First-principles data

Crystal & Symmetry & System & Functional & Remark & Result \\
\hline
rock-salt CaO & Fm-3m & +2% biaxial strain in the (110) plane & BLYP+D3 & - & energy relative to the unstrained cell 8.230 meV/atom; mean in-plane stress, positive in tension 4.640 GPa \\
InAl$_5$AsSb$_5$ & P3m1 & +3% isotropic strain within the (11$\bar{2}$0) plane & r2SCAN meta-GGA & - & energy relative to the unstrained cell 18.61 meV/atom; mean in-plane stress, positive in tension 3.286 GPa \\
V$_2$Ni & Fmmm & (010) plane strained biaxially by +2%, remaining dimensions unchanged & PET-OMat-S (machine-learned potential) & - & energy relative to the unstrained cell 12.69 meV/atom; mean in-plane stress, positive in tension 7.720 GPa \\
CsSnGaF$_6$ & P1 & uniaxial strain ε = -3.6% along [001] & CAM-B3LYP & - & energy relative to the unstrained cell 1.187 meV/atom; uniaxial stress, positive in tension -0.533 GPa \\
B$_3$N$_2$P & Imm2 & +2.4% isotropic strain within the (100) plane & DFT (PBEsol) & - & energy relative to the unstrained cell 19.24 meV/atom; mean in-plane stress, positive in tension 16.24 GPa \\
ordered In$_{0.8}$Ga$_{0.2}$P & I$\bar{4}$ & uniaxial strain ε = -3% along [100] & r2SCAN meta-GGA & - & energy relative to the unstrained cell 5.188 meV/atom; uniaxial stress, positive in tension -2.188 GPa \\
Ga$_4$P$_2$AsSb & P3m1 & uniaxial strain ε = -1% along [1$\bar{1}$00] & PET-OMat-S (machine-learned potential) & - & energy relative to the unstrained cell 0.672 meV/atom; uniaxial stress, positive in tension -0.898 GPa \\
WSSe & R3m & +1.5% isotropic strain within the (0001) plane & GFN1-xTB (tight binding) & doubtful: it relaxed to a cell whose proportions differ from the given one's by over 8% & energy relative to the unstrained cell 5.370 meV/atom; mean in-plane stress, positive in tension 3.196 GPa \\